Computed values

formula  symmetry  theory  remark  formation energy from the elements [eV per atom]  measured
AlHf4TiC2  P-6m2  WC  doubtful: it includes the strain energy of another functional's geometry  -0.62  -
TiCdO3  Cmc21  r2SCAN  -  -2.43  TiCdO3 (phase not stated): formation enthalpy = -1231 kJ/mol (298 K)
CdZnSr2Ba2  Amm2  r²SCAN+SOC  -  -0.19  -
InCuSn2  P4/mmm  HSE06  -  0.22  -
Nb4Pd  C2/m  HSE06  -  -0.12  -
ScFrTe2  P63/mmc  HSE06  -  -1.40  -
CdPt  P4/nmm  PET-MAD-S 1.6 (machine-learned potential)  -  -0.19  -
SnMoS4  I-4  PET-MAD-S 1.6+D3(BJ) (machine-learned potential)  -  -0.41  -